Simulation summary

When sphalerite-structure GaN:(Ca,Zr) with 16.7 at.% Ca and 16.7 at.% Zr relative to all cations (cell and ions relaxed to zero stress, single Ga32Ca8Zr8N48 SQS cell) is calculated with DFT (PBEsol) (remark: not checked against measurements), the lattice constant a is 4.692 Å.

We ran hybrid DFT (HSE06) on substrate-free 1L-InSe with one adsorbed C atom (remark: the same atoms are lower as another defect; such sites, shapes and spins missed their lab check) and found that its distance from the C atom to its nearest neighbour, Se (charge -1) is 1.89 Å and its Bader charge of the C atom (charge -1) is -0.82 e.

When the Nb–Bi pair (neutral atoms, isolated) (zero of energy at infinitely separated atoms, lowest electronic state obtained) is calculated with scalar-relativistic Hartree-Fock (remark: not checked against measurements), the interaction energy (0.9 Å apart) is 477.7 eV and the interaction energy (1 Å apart) is 307.0 eV.

We ran optB88-vdW//rev-vdW-DF2 on the reaction Ru(C6H6)(chd)* → Ru(cyclo[CH2CHCHCHCHCH])(C6H6)* + H* on Ru(0001) precovered with 7.5 O per nm² (1.59 nm² cell, chd: 1,3-cyclohexadiene) (remark: the same calculation in rev-vdW-DF2 missed its lab check on clean surfaces' barriers) and found that its activation barrier from the adsorbed reactant is 1.13 eV and its energy of the transition state less that on the clean surface, both relative to the gas is 0.25 eV.

When gaseous TaCl3(NEtMe)⁻ (singlet, anion of: trichloro(ethylmethylamido)tantalum) is calculated with ωB97X-D3(BJ) (remark: a ground state's spin is unsure), the shortest Ta-Cl distance (center to ligand) is 2.375 Å, the longest Ta-Cl distance (center to ligand) is 2.398 Å, the Ta-N distance is 1.960 Å, the smallest Cl-Ta-Cl angle is 92 degrees, the largest Cl-Ta-Cl angle is 157 degrees and the smallest Cl-Ta-N angle is 94 degrees.

We ran scalar-relativistic PBE0 on the Sr–Tl pair (neutral atoms, isolated) (head-on approach along the lowest potential curve found, at the stated c.m. energy) (remark: not checked against measurements) and found that its distance of closest approach (at 300 eV) is 0.980 Å, its distance of closest approach (at 1000 eV) is 0.729 Å and its distance of closest approach (at 3000 eV) is 0.529 Å.

When gaseous C4H3S (SMILES [c]1ccsc1) is calculated with ωB97M-V//ωB97X-D3(BJ) (remark: not checked against measurements), the adiabatic electron affinity is 1.56 eV.

When H atom transfer from adsorbed CH3CH(CH3)NCH to the Si-terminated CoSi2(111) surface, leaving CH3C(CH3)NCH* is calculated with rev-vdW-DF2 (remark: not checked against measurements), the reaction energy (each species adsorbed separately) is 0.35 eV.

We ran r²SCAN on r²SCAN+rVV10 geometries on an N atom (bonded to 2 C, and to Hf of the surface) of intact adsorbed pyridine on fluorinated m-HfO2(-111) slab with 18.3 F atoms per nm² of surface (coverage = 0.76/nm2) (remark: the surface is metastable, as it has a lower form; a bond of the surface opens) and found that its Bader charge of N (ground state) is -1.36 e, its Bader charge of N (with the core hole, counting its charge) is -1.22 e and its adsorbate's gain of Bader electrons with the core hole (which overstates the charge transfer) is 0.16.

We ran ωB97M-V//r²SCAN+rVV10 on trichloro(propyl)silane adsorbed on amorphous SiO2 with 4.1 OH per 100 Å² of surface (simulation cell cross-section 1.45 nm²) (remark: not checked against measurements; one patch of a glass that a learned potential made; the slab has a lower form) and found that its molecular adsorption energy (negative if bound) is -0.88 eV.

When aniline adsorbed on amorphous InGaZnO4 with 6.9 OH per nm² (1.16 nm² cell) is calculated with optB88-vdW//r²SCAN+rVV10 (remark: not checked against measurements; one patch of a glass that a learned potential made; the slab has a lower form), the molecular adsorption energy (negative if bound) is -1.17 eV.

When the reaction Ni(Me-amd)* → Ni* + Me-amd* on Al/Ni-terminated NiAl(110) precovered with 4.3 CN per nm² (0.94 nm² cell, Me-amd: N,N'-dimethylacetamidinate) is calculated with rev-vdW-DF2 (remark: the saddle has no imaginary mode on a rigid slab; the layer rearranges into a higher form than its reference, and a lower one may exist; the search may have missed a lower arrangement of the layer), the Ni-N distance in the transition state (breaking bond) is 2.42 Å, the net Bader charge on the adsorbate in the transition state is -0.45 e and the zero-point correction to the forward barrier is 0.00 eV.

We ran PBE0-D3(BJ) on gaseous GaCl2(NC4H8) (NC4H8: pyrrolidino) and found that its Ga-Cl distance (centre to ligand) is 2.118 Å, its Ga-N distance (centre to ligand) is 1.780 Å, its intrinsic atomic orbital charge on the central Ga is 0.86 e and its Bader charge on the central Ga is 1.62 e.

We ran DFT (PBEsol) on Ti on W's site at the 1/2⟨111⟩ edge dislocation in W (Im-3m) (Burgers vector 1/2⟨111⟩, line along ⟨112⟩, glide plane (110), one defect per 7.7 Å of line) (remark: the same calculation in r2SCAN missed its lab check) and found that its binding energy to the dislocation (positive if they attract) is 0.21 eV.

We ran r²SCAN+rVV10 on the etch step (*Si)2(*SiF)SiF + H(g) → (*Si)2SiHF + *SiF• (H• breaking the Si-Si dimer bond) on Si(100)-(2×1) slab fully F-capped at the dimers, one F per dimer atom (1.18 nm^2 surface supercell) (remark: this method missed its lab check on barriers; no saddle was found; semilocal DFT tends to lower or remove radicals' barriers) and found that its activation barrier (from the start of the path) is 0.00 eV.

We ran ωB97M-V//ωB97X-D3(BJ) on the gas-phase ion-pair formation e⁻ + As(OMe)2 → As(OMe)⁻ + OCH3⁺ (rearranged) + e⁻ (remark: not checked against measurements) and found that its thermochemical threshold energy at 0 K is 9.29 eV.

When tetragonal (P42/nmc) ZrO2 with Gd on 6.25% of the cation sites and Ta on 6.25% of the cation sites (stress-free, one quasi-random Zr28Gd2Ta2O64 cell) is calculated with r²SCAN+rVV10, the volume per cation site is 33.90 Å³.

We ran DFT (PBEsol) on m-phase HfO2 (P21/c) containing indium at 6.25% and niobium at 6.25% of all cations (cell and ions relaxed to zero stress, single Hf28In2Nb2O64 SQS cell) and found that its mean static permittivity (at fixed strain) is 19.3, its lowest principal static permittivity (at fixed strain) is 15.6, its middle principal static permittivity (at fixed strain) is 20.2 and its highest principal static permittivity (at fixed strain) is 22.1.

When the gas-phase dissociative electron attachment e⁻ + TeH(SiMe3) → TeH + SiMe3⁻ is calculated with ωB97M-V//ωB97X-D3(BJ) (remark: not checked against measurements), the thermochemical threshold energy at 0 K is 2.02 eV.

We ran DFT (PBEsol) on rutile-structured TiO2 ((001) film at +1% biaxial strain, space group I212121, the ideal rutile cell's axes a ≤ b, single domain at 0 K and fixed strain) (remark: the same calculation in r2SCAN+rVV10 missed its lab check; its symmetry isn't settled; undoped rutile TiO2 comes out much too soft) and found that its permittivity between fields of ±1 MV/cm (normal to the film) is 477, its polarization induced by 1 MV/cm (normal to the film) is 42.13 μC/cm² and its energy density stored at 1 MV/cm (normal to the film) is 14.50 J/cm³.

We ran DFT (r2SCAN) on t-phase HfO2 (P42/nmc) with 9.38% Sr (cation-site basis) and 4.69% compensating O vacancies (O-site basis) (cell and ions relaxed to zero stress, single Hf29Sr3O61 SQS cell) (remark: the same calculation in r2SCAN+rVV10 missed its lab check; the tetragonal cell is distorted, and is tetragonal only on average) and found that its mean static permittivity (at fixed strain) is 29.0, its lowest principal static permittivity (at fixed strain) is 23.0, its middle principal static permittivity (at fixed strain) is 27.5 and its highest principal static permittivity (at fixed strain) is 36.5.

We ran RPBE + transition-state theory with r²SCAN vibrations on ZrAl (Cmcm, #63) (Zr excess of 0.2 at.%) (remark: the same calculation in r2SCAN missed its lab check on diffusion in compounds; a lower path may exist) and found that its Arrhenius activation energy at 300 °C of the net-transport (not tracer) diffusivity of whole formula units (along a) is 3.39 eV, its log10 of the net-transport (not tracer) diffusivity of whole formula units in cm²/s at 100 °C (along a) is -46.6, its log10 of the net-transport (not tracer) diffusivity of whole formula units in cm²/s at 300 °C (along a) is -30.8 and its log10 of the net-transport (not tracer) diffusivity of whole formula units in cm²/s at 400 °C (along a) is -26.4.

When gaseous Hf(OMe)4(OH2)⁻ (doublet, anion of: aquatetramethoxohafnium) is calculated with ωB97X-D3(BJ) (remark: more diffuse functions might bind the anion more; the ion is at best metastable), the shortest Hf-O distance (center to ligand) is 1.946 Å, the longest Hf-O distance (center to ligand) is 2.326 Å, the smallest O-Hf-O angle is 77 degrees and the largest O-Hf-O angle is 169 degrees.

We ran r²SCAN-D4//PBE0-D3(BJ) on the gas-phase reaction Ti(CF3)Cl3 → TiCl3 + CF3 and found that its bond dissociation enthalpy at 298 K is 203.0 kJ/mol.